With r²SCAN+rVV10, we obtain for ZnAl4S7 in Pmn21 (at 600 K) a median free path of the heat carriers of 28 nm, a median group velocity v_g of the heat carriers of 2.5 km s⁻¹ and a median phonon scattering time for heat-carrying modes of 8.7 ps.